Calculations on tetragonal HfNi$_{2}$Rh in P4/mmm with r2SCAN meta-GGA yield a density of electronic states g(E) within roughly 0.4 eV on either side of the Fermi level of 0.535 states/eV per atom, a spin polarization near the Fermi level of -49.23 % and a largest on-site spin moment of 0.348 μ_B. With HSE12s, we obtain for a Cd-for-In substitution (Cd$_{In}$) (next to 12 In) in cubic AlIn$_{7}$ in Fm$\bar{3}$m (1 of 28 replaced) (remark: doubtful) a density of electronic states g(E) within roughly 0.4 eV on either side of the Fermi level of 0.523 states/eV per atom. Calculations on a Zn-for-Al substitution (Zn$_{Al}$) in cubic AlCu$_{2}$Ti in Fm$\bar{3}$m (1 of 8 replaced) with optB88-vdW yield a density of electronic states g(E) within roughly 0.4 eV on either side of the Fermi level of 0.439 states/eV per atom. With DFT-LDA, we obtain for a neutral vacancy on the Ge sublattice (V$_{Ge}$) (site 3 of 4) in trigonal CGe$_{4}$Sn$_{3}$ in P3m1 (32-atom supercell) a density of electronic states g(E) within roughly 0.4 eV on either side of the Fermi level of 0.255 states/eV per atom.